According to PET-OMat-S (machine-learned potential), TaW2N3 in P-6m2 has a formation energy from the elements of -0.53 eV/atom.
At the DFT-PBE level, ordered Ta0.5Nb0.5W in P2/m (remark: doubtful: it includes the strain energy of another functional's geometry) shows a formation energy from the elements of -0.04 eV/atom.
At the DFT-PBEsol level, monoclinic LaTaO4 shows a formation energy from the elements of -3.32 eV/atom.
At the MACE-MPA-0 (machine-learned potential) level, CoNiSi4 in P4/nmm shows a formation energy from the elements of -0.43 eV/atom.
According to DFT-PBEsol, ScHf2Zr2AlN2 in P3m1 has a formation energy from the elements of -1.08 eV/atom.
According to DFT-PBEsol, TaNbO5 in P2/m has a formation energy from the elements of -2.75 eV/atom.
At the PW91 level, TiNiGe2 in Pmn21 (remark: doubtful: it includes the strain energy of another functional's geometry) shows a formation energy from the elements of -0.31 eV/atom.
At the PW91 level, Sr3ZrSn2O9 in Cmmm shows a formation energy from the elements of -2.60 eV/atom.
At the LAK level, W14TaMo in I-42m (remark: doubtful: it includes the strain energy of another functional's geometry) shows a formation energy from the elements of 0.10 eV/atom.
At the DFT (LDA) level, KGaF4 in I-4m2 (remark: doubtful: it includes the strain energy of another functional's geometry) shows a formation energy from the elements of -2.78 eV/atom.
At the SevenNet-0+D3(BJ) (machine-learned potential) level, 3R-WS2 shows a formation energy from the elements of -1.01 eV/atom. When WS2 (P63/mmc) is measured, the formation enthalpy is -0.896 eV/atom (298 K).
At the DFT-r2SCAN level, K2O6BrCl in R3m shows a formation energy from the elements of -0.74 eV/atom.
At the DFT (LDA) level, Ga2Al2GeO8 in C2/m (remark: doubtful: it includes the strain energy of another functional's geometry) shows a formation energy from the elements of -2.57 eV/atom.
At the PET-OMat-S (machine-learned potential) level, Zr2TiPtSi4 in Pm shows a formation energy from the elements of -0.68 eV/atom.
At the DFT-PBE level, ScInGa2O6 in Cm (remark: doubtful: it includes the strain energy of another functional's geometry) shows a formation energy from the elements of -2.16 eV/atom.
At the LDA+SOC level, SrHfTe6 in Amm2 (remark: doubtful: it includes the strain energy of another functional's geometry) shows a formation energy from the elements of -0.65 eV/atom.
At the DFT-r2SCAN level, SnGe2Si5C4 in Pm shows a formation energy from the elements of 0.60 eV/atom.
At the DFT-r2SCAN level, ordered Ta0.5Nb0.5P in Imm2 shows a formation energy from the elements of -1.06 eV/atom.
According to DFT-PBE, Li2CdGeO4 in Pmn21 (remark: doubtful: it includes the strain energy of another functional's geometry) has a formation energy from the elements of -1.74 eV/atom.
According to DFT-PBEsol, In4AlP3As2 in R3m has a formation energy from the elements of -0.24 eV/atom.
At the DFT-PBEsol level, Al10As2Sb5P3 in Pm shows a formation energy from the elements of -0.27 eV/atom.
According to PET-OMat-S+D3(BJ) (machine-learned potential), ordered Sb2Se1.5Te1.5 in C2/m has a formation energy from the elements of -0.20 eV/atom.
According to DFT-PBEsol, Au2InSn in Pmn21 has a formation energy from the elements of -0.19 eV/atom.
According to MACE-MPA-0+D3(BJ) (machine-learned potential), W3MoS4Te3Se in Pm has a formation energy from the elements of -0.57 eV/atom.
According to DFT-PBEsol, Co2HfSi2 in I4/mmm has a formation energy from the elements of -0.84 eV/atom.
According to PET-OMAD-S (machine-learned potential), a 2D form of ordered GaSe0.875S0.125 in Cm (thickness 1 layer) (remark: doubtful: it includes the strain energy of another functional's geometry) has a formation energy from the elements of -0.56 eV/atom.
According to PET-OMAD-S (machine-learned potential), GeS2 in Ibam (remark: doubtful: it includes the strain energy of another functional's geometry) has a formation energy from the elements of -0.31 eV/atom. In the lab, GeS2 (phase not stated) shows a formation enthalpy of -125.4 kJ/mol (298 K).
At the DFT-PBEsol level, Mg12As6BiP in R-3m shows a formation energy from the elements of -0.39 eV/atom.
At the PET-OMat-S (machine-learned potential) level, TiHfCN in P4/mmm shows a formation energy from the elements of -1.39 eV/atom.
At the DFT (LDA) level, WSiGe in Pmmn (remark: doubtful: it includes the strain energy of another functional's geometry) shows a formation energy from the elements of -0.20 eV/atom.
According to PET-OMAD-S+D3(BJ) (machine-learned potential), ordered Ga0.5Al0.5Sb in R3m has a formation energy from the elements of -0.05 eV/atom.
According to PET-OMat-S (machine-learned potential), GaNb4Se8 in F-43m has a formation energy from the elements of -0.81 eV/atom.